Simulation summary

At the hybrid DFT (HSE06) level, a substitutional O impurity at the C site (OC) in 3C-SiC (3C polytype, charge +1, spin 1/2, about Td symmetry, nucleus: C with 4 Si at 1.88 to 1.89 Å, 3.5 Å from the atom with the most spin, mean of 12 alike) (remark: the cell is far too small for this state) shows a smallest-magnitude principal component of the carbon-13 HFC tensor of 1.43 MHz, a ¹³C hyperfine principal value A$_2$ (intermediate in magnitude) of 1.58 MHz, a principal ¹³C hyperfine coupling constant of largest magnitude of 1.61 MHz and a core contribution to A$_{iso}$(¹³C) of 0.29 MHz. At the hybrid DFT (HSE06) level, Mg at a substitutional site (MgC) in C in Fd-3m, cubic (charge -1, spin 1/2, about C3v symmetry, nucleus: C with 4 C at 1.52 to 1.55 Å, 2.29 Å from the atom with the most spin, mean of 3 alike) shows a smallest-magnitude principal component of the carbon-13 HFC tensor of 28.9 MHz, a ¹³C hyperfine principal value A$_2$ (intermediate in magnitude) of 29.3 MHz, a principal ¹³C hyperfine coupling constant of largest magnitude of 46.1 MHz and a core contribution to A$_{iso}$(¹³C) of -5.28 MHz. At the hybrid DFT (HSE06) level, a Sn–C defect pair (SnSi–CO) in α-quartz SiO$_2$ (charge +1, spin 1/2, about C1 symmetry, nucleus: C with 2 O at 1.36 to 1.42 Å and 1 Si at 1.97 Å, part of the defect and with the most spin) (remark: this charge is never the stable one) shows a smallest-magnitude principal component of the carbon-13 HFC tensor of 118 MHz, a ¹³C hyperfine principal value A$_2$ (intermediate in magnitude) of 119 MHz, a principal ¹³C hyperfine coupling constant of largest magnitude of 351 MHz and a core contribution to A$_{iso}$(¹³C) of -88.2 MHz.